First-principles data

We ran rev-vdW-DF2 on AlH2Br adsorbed on Al-terminated Al3Ta(110) and found that its shortest Al(adsorbate)–Al(surface) bond length is 2.62 Å, its minimum adsorbate–surface Al–Ta distance is 2.71 Å, its minimum adsorbate–surface H–Al distance is 1.76 Å, its adsorbate Al–Br bond length is 2.32 Å and its adsorbate Al–H bond length is 1.77 Å. When AlH2(N(CH3)3) on the Al/Sc-terminated Al3Sc(111) surface is calculated with rev-vdW-DF2, the shortest Al(adsorbate)–Al(surface) bond length is 2.70 Å, the minimum adsorbate–surface Al–Sc distance is 2.82 Å, the minimum adsorbate–surface H–Sc distance is 2.07 Å, the adsorbate Al–N bond length is 2.10 Å, the adsorbate C–N bond length is 1.48 Å and the largest Al-H bond length inside the adsorbate is 1.68 Å. We ran rev-vdW-DF2 on Al(N(CH3)2)2 adsorbed on Al-terminated θ-CuAl2(001) precovered with 13.7 O per nm² (1.46 nm² cell) (remark: the surface itself rearranges; the layer rearranges into a higher form than its reference, and a lower one may exist; the layer has a lower arrangement that the search missed; may include a further rebuilding of the surface) and found that its shortest Al(adsorbate)–Al(surface) bond length is 2.80 Å, its minimum adsorbate–surface N–Al distance is 1.98 Å, its largest Al-N bond length inside the adsorbate is 1.99 Å and its largest C-N bond length inside the adsorbate is 1.49 Å. When the Al(N(CH3)2)3Cl adsorbate on the aluminum-terminated (110) face of gamma-TiAl is calculated with rev-vdW-DF2, the shortest Al(adsorbate)–Al(surface) bond length is 3.09 Å, the minimum adsorbate–surface N–Al distance is 2.05 Å, the largest Al-N bond length inside the adsorbate is 2.01 Å, the largest C-N bond length inside the adsorbate is 1.50 Å and the adsorbate Al–Cl bond length is 2.18 Å. We ran rev-vdW-DF2 on atomic Al adsorbed on Al-terminated RuAl(100) precovered with 20.5 O per nm² (1.07 nm² cell) (remark: the surface itself rearranges; an adsorbed state may be short-lived; the layer has a lower arrangement that the search missed; may include a further rebuilding of the surface) and found that its shortest Al(adsorbate)–Al(surface) bond length is 2.48 Å.